Calculated properties

According to HSE06, NaScTiSnO6 in R3 (remark: doubtful: it includes the strain energy of another functional's geometry) has a formation energy referenced to the R3 phases of NaScTi₂O₆ and NaScSn₂O₆ of -2.240 meV/atom.